{"formula": "sodium chromium oxide (NaCrO2)", "sg": "I-4, #82", "case": "element: Cr", "xc": "PBEsol+U+V (U and V by linear response)", "largest magnetic moment on any atom calculated with PBEsol+U+V [Bohr magnetons]": 3.01}
{"formula": "layered LiCrO2", "sg": "R-3m", "xc": "PBEsol+U+V (U and V by linear response)", "largest magnetic moment on any atom calculated with PBEsol+U+V [Bohr magnetons]": 2.47}